Computed values

Formula, Space group, Case, Method, Remark, Defect formation energy at mid-gap [eV]
Ca2BiGaO6, P21/c, "Ca vacancy, in equilibrium with the phases into which the crystal would decompose", r2SCAN with HSE06 band edges, -, 2.99
rubidium dihydrogen phosphite (RbH2PO3), P21/c, "C dopant on an O site, position 4e, fractional coordinates 0.33, 0.13, 0.76, with the crystal's decomposition phases as atomic reservoirs", r2SCAN with HSE06 band edges, -, 5.02
Y2ZnSe4 spinel, -, "Li dopant on a Zn site, under the most favorable growth conditions for the defect", r2SCAN+rVV10 with HSE06 band edges, -, 0.38
molybdenite (molybdenum disulfide), P63/mmc, "Cu interstitial, under the most favorable growth conditions for the defect", r2SCAN+rVV10 with HSE06 band edges, -, 0.89
Ca5Si2O8(CO3), P21/c, "As on Si's site, site 4e at 0.1 0.25 0.03, in the growth that favours it most", r2SCAN with HSE06 band edges, further charges may be stable, 0.32
Hg4BeSe5, I-4, "Se monovacancy, 2c position, (x, y, z) = (0, 0.5, 0.25), growth chemical potentials minimizing the defect's E_form", r2SCAN+rVV10 with HSE06 band edges, further charges may be stable, 0.59
heidornite (Na2Ca3B5O8(SO4)2(OH)2Cl), -, "F dopant on an O site, 8f (0.15, 0.14, 0.27), growth conditions giving the lowest defect formation energy", r2SCAN with HSE06 band edges, -, 2.13
CrVO4-type indium vanadate, -, "Tm dopant on an In site, under the most favorable growth conditions for the defect", r2SCAN with HSE06 band edges, -, 0.62
scandium oxysulfide (Sc2O2S), P63/mmc, "O monovacancy, under the most favorable growth conditions for the defect", r2SCAN with HSE06 band edges, further charges may be stable, 0.22
AgSnO(PO4), C2/c, "Ag monovacancy, μ_i fixed by the host's decomposition phases", r2SCAN with HSE06 band edges, further charges may be stable, 0.28
Rb2Pt3S4, Fmmm, "Cr dopant on a Pt site, Wyckoff position 8e (0.25, 0.25, 0), at the chemical potential limit most favorable to the defect", r2SCAN+rVV10 with HSE06 band edges, further charges may be stable, 0.37
calcium metagermanate wollastonite, -, "O monovacancy, 2i site, fractional coordinates 0.26, 0.32, 0.27, growth regime where this defect forms most readily", r2SCAN with HSE06 band edges, further charges may be stable, 0.45
orthorhombic yttrium cobaltite, -, "Y monovacancy, μ_i fixed by the host's decomposition phases", r2SCAN with HSE06 band edges, further charges may be stable, 3.57
kesterite AgCuZnSnSe4, -, "Ni dopant on a Sn site, under the most favorable growth conditions for the defect", r2SCAN+rVV10 with HSE06 band edges, further charges may be stable, 1.16
wurtzite zinc oxide, -, "Mo dopant on a Zn site, under the most favorable growth conditions for the defect", r2SCAN with HSE06 band edges, further charges may be stable, -0.10
Mg6Se5S, C2/m, "S monovacancy, under the most favorable growth conditions for the defect", r2SCAN with HSE06 band edges, further charges may be stable, -0.04